Computed values

PBEsol+U predicts that Cd_In in InSb (indium(III) antimonide) (on 1 of 16 sublattice sites) (remark: doubtful) has a total spin magnetic moment of the cell of 0.029 Bohr magnetons and a highest spin moment of any atom of 0.001 Bohr magnetons. DFT-PBEsol predicts that Cl_O in tetragonal scheelite bismuth orthovanadate (I4_1/a) (doped with 6.25% chlorine) has a total spin magnetic moment of the cell of 1 Bohr magnetons. DFT-PBE predicts that V_Y^0 in orthorhombic yttrium nickelate perovskite (supercell size: 40 atoms) has a total spin magnetic moment of the cell of 5 Bohr magnetons and a highest spin moment of any atom of 0.578 Bohr magnetons. mBJ gives P substituting for C in MgC2 (I4/mmm) (1 in 16) (remark: doubtful) a total spin magnetic moment of the cell of 0.250 Bohr magnetons and a highest spin moment of any atom of 0.031 Bohr magnetons. MS2 gives In_Ge (4-fold site) in gamma-germanium(IV) nitride (doped with 16.7% indium) a total spin magnetic moment of the cell of 1 Bohr magnetons and a highest spin moment of any atom of 0.079 Bohr magnetons. DFT-r2SCAN predicts that Hg_In (site 2 of 3) in ordered In0.6Al0.4As (R3m) (on 1 of 12 sublattice sites) (remark: doubtful: the moment doesn't fit the electron count, so bands are partly filled on this k-mesh) has a total spin magnetic moment of the cell of 0.556 Bohr magnetons and a highest spin moment of any atom of 0.071 Bohr magnetons. DFT (LDA) predicts that V_Sc^0 in Al2BiO6Sc (R3) (supercell size: 40 atoms) (remark: doubtful: the moment doesn't fit the electron count, so bands are partly filled on this k-mesh) has a total spin magnetic moment of the cell of 0.824 Bohr magnetons and a highest spin moment of any atom of 0.075 Bohr magnetons. DFT-HSE06 gives V_Ge^0 in Cu2FeGeS4 (I-42m) (supercell size: 32 atoms) (remark: not the ground state) a total spin magnetic moment of the cell of 16 Bohr magnetons and a highest spin moment of any atom of 3.583 Bohr magnetons. DFT-PBEsol predicts that Ti_Ba^0 in Ba2O6TiZr (Fm-3m) (supercell size: 30 atoms) (remark: doubtful: the moment doesn't fit the electron count, so bands are partly filled on this k-mesh) has a total spin magnetic moment of the cell of 1.585 Bohr magnetons and a highest spin moment of any atom of 0.674 Bohr magnetons. DFT (LDA) predicts that V_Sc^0 in ordered Sc0.5Al0.5N (P4/mmm) (supercell size: 32 atoms) (remark: doubtful) has a total spin magnetic moment of the cell of 0.462 Bohr magnetons and a highest spin moment of any atom of 0.116 Bohr magnetons. RPBE gives Hf_Bi in Bi2O9Si3 (P6_3/m) (on 1 of 4 sublattice sites) (remark: doubtful) a total spin magnetic moment of the cell of 1 Bohr magnetons. DFT-PBEsol gives Se substituting for F in CaF2 (Fm-3m) (1 in 16) a total spin magnetic moment of the cell of 1 Bohr magnetons and a highest spin moment of any atom of 0.483 Bohr magnetons. DFT-PBE predicts that P_O (next to 2 Ta) in Ba2O6ScTa (Amm2) (doped with 16.7% phosphorus) has a total spin magnetic moment of the cell of 1 Bohr magnetons and a highest spin moment of any atom of 0.390 Bohr magnetons. DFT-r2SCAN gives La_Hf (site 2 of 2) in GeHf2O8Si (C2) (on 1 of 4 sublattice sites) a total spin magnetic moment of the cell of 1 Bohr magnetons and a highest spin moment of any atom of 0.298 Bohr magnetons. DFT (LDA) predicts that N_O (next to 2 Al and 2 Y) in YAlO3 (yttrium monoaluminate) (R32) (doped with 8.33% nitrogen) has a total spin magnetic moment of the cell of 1 Bohr magnetons and a highest spin moment of any atom of 0.246 Bohr magnetons. PBE+U predicts that Ta_Ti in O6Si2Ti (C222) (on 1 of 4 sublattice sites) has a total spin magnetic moment of the cell of 1 Bohr magnetons and a highest spin moment of any atom of 0.803 Bohr magnetons. PW91 gives N_O (next to 4 Al) in Al4O8Si (C2/m) (doped with 6.25% nitrogen) a total spin magnetic moment of the cell of 1 Bohr magnetons and a highest spin moment of any atom of 0.454 Bohr magnetons. DFT-PBEsol predicts that P_S (site 1 of 3) in AgLa3S7Si (P6_3) (doped with 7.14% phosphorus) has a total spin magnetic moment of the cell of 1 Bohr magnetons and a highest spin moment of any atom of 0.506 Bohr magnetons. DFT-PBEsol predicts that Ga_Cd in otavite (cadmium(II) carbonate) (R-3c) (doped with 25% gallium) (remark: doubtful) has a total spin magnetic moment of the cell of 0.440 Bohr magnetons and a highest spin moment of any atom of 0.163 Bohr magnetons. LDA+U gives Ni_Co in rutile-type cobalt difluoride (on 1 of 8 sublattice sites) a total spin magnetic moment of the cell of 0.997 Bohr magnetons and a highest spin moment of any atom of 2.764 Bohr magnetons. DFT-PBE predicts that P_Se (site 2 of 3) in Hf2Se6Zr (P-3m1) (doped with 4.17% phosphorus) (remark: doubtful) has a total spin magnetic moment of the cell of 0.000 Bohr magnetons and a highest spin moment of any atom of 0.000 Bohr magnetons. PW91 gives V_Si^0 (site 14 of 15) in ordered Ge0.0625Si0.9375 (Cm) (supercell size: 48 atoms) (remark: doubtful) a total spin magnetic moment of the cell of 0.461 Bohr magnetons and a highest spin moment of any atom of 0.098 Bohr magnetons. DFT-r2SCAN gives Nb_Ti in ordered Hf0.5Ti0.5O2 (P2_1) (doped with 12.5% niobium) a total spin magnetic moment of the cell of 1 Bohr magnetons and a highest spin moment of any atom of 0.167 Bohr magnetons. DFT-PBE predicts that Ge_Sb (6-fold site) in a sheet of Sb2Se3 (antimony(III) selenide) (doped with 6.25% germanium) has a total spin magnetic moment of the cell of 1 Bohr magnetons and a highest spin moment of any atom of 0.148 Bohr magnetons. DFT-PBE gives Mo_Ta in Ta2O5 (tantalum(V) oxide) (Pmmn) (doped with 12.5% molybdenum) (remark: doubtful) a total spin magnetic moment of the cell of 1.001 Bohr magnetons and a highest spin moment of any atom of 0.783 Bohr magnetons. r2SCAN+D3(BJ)-ATM gives Al_i^0 in ordered Ga0.5Al0.5N (Cm) (supercell size: 36 atoms) a total spin magnetic moment of the cell of 1 Bohr magnetons and a highest spin moment of any atom of 0.060 Bohr magnetons. DFT-PBEsol gives V_Mg^0 in LiNbO3-type magnesium metasilicate (supercell size: 40 atoms) a total spin magnetic moment of the cell of 2 Bohr magnetons and a highest spin moment of any atom of 0.205 Bohr magnetons. HSEsol gives V_O^0 in Fe2O3 (iron sesquioxide) (R-3c) (supercell size: 40 atoms) a total spin magnetic moment of the cell of 18 Bohr magnetons and a highest spin moment of any atom of 2.030 Bohr magnetons. DFT-PBE predicts that V_N^0 (next to 3 Si) in ordered Ge1.5Si1.5N4 (R3) (supercell size: 28 atoms) has a total spin magnetic moment of the cell of 1 Bohr magnetons and a highest spin moment of any atom of 0.099 Bohr magnetons. DFT-HSE06 predicts that Ga_Mn in Ba2Bi2Mn2O (P6_3/mmc) (doped with 25% gallium) (remark: not the ground state) has a total spin magnetic moment of the cell of 15 Bohr magnetons and a highest spin moment of any atom of 3.857 Bohr magnetons. PBE+D3(BJ) predicts that Te substituting for I in CsICl2 (R-3m) (1 in 8) has a total spin magnetic moment of the cell of 1 Bohr magnetons and a highest spin moment of any atom of 0.778 Bohr magnetons. PW91 gives Cl_Se in ordered MgSe0.25Te0.75 (P-4m2) (on 1 of 4 sublattice sites) (remark: doubtful) a total spin magnetic moment of the cell of 0.000 Bohr magnetons and a highest spin moment of any atom of 0.000 Bohr magnetons.